compound; symmetry; system; method; remark; result; measured
monoclinic Mo₂S₃Se; No. 8; freestanding sheet, 2L; r2SCAN; doubtful; CBM depth below vacuum 4.08 eV; -
monoclinic Hf₄Se₁₀Zr; No. 12; freestanding sheet, 1L; r2SCAN+D3(BJ); -; "average nearest-neighbor distance ⟨dNN⟩ 2.667 Å; thickness d from the bottommost to the topmost atom 3.119 Å; a-axis length 6.511 Å; b-axis lattice constant 18.80 Å"; -
ZrSn2Se6; C2/m; -; PBE+D3(BJ); -; cell volume per atom 25.4 Å^3/atom; -
Na3AgS2; Ibam; neutral S-on-Ag antisite, 24-atom cell; PBE+D3(BJ); -; "total spin moment per cell 1 Bohr magnetons; largest local magnetic moment (spin contribution) 0.437 Bohr magnetons"; -
diamond (carbon); -; (111) slab, slab thickness 18.5 Å, H-passivated; PBEsol; -; calculated minimum vertical band gap 2.659 eV; bulk C (diamond, Fd-3m): smallest direct gap 7.3 eV (Γ25'v to Γ15c)
CrB-type scandium monosilicide (001) surface; No. 63; d_slab = 9.1 Å; PET-OMAD-S (machine-learned potential); -; γ_surf 1.57 J m⁻²; -
rutile iridium oxide (100) surface; -; d_slab = 6.7 Å; PBEsol; -; WF 6.21 eV; -
tetragonal CoHfNiSi₂ (100) surface; No. 119; d_slab = 7.4 Å; LDA; -; WF 4.45 eV; -